crystal; system; theory; remark; nuclear quadrupole coupling constant C_Q of ¹⁷O [MHz]; asymmetry parameter of the nuclear quadrupole interaction
amorphous InGaZnO_x (In/Ga/Zn molar ratio 1/2/1); "O atom (bonded to 1 In and 2 Ga; to 1 In, 2 Ga and 1 Zn without the defect; 2.59 Å from the defect) at an O vacancy holding two H (charge +2; as one H on metal and a hydroxyl; the missing O was bonded to 2 In, 1 Ga and 1 Zn; nearest metals Zn at 2.0 Å, In at 2.2 Å, In at 2.3 Å, Ga at 2.5 Å and In at 3.4 Å)"; r2SCAN; "such values missed their lab check; a learned potential made the glass"; 4.69; 0.45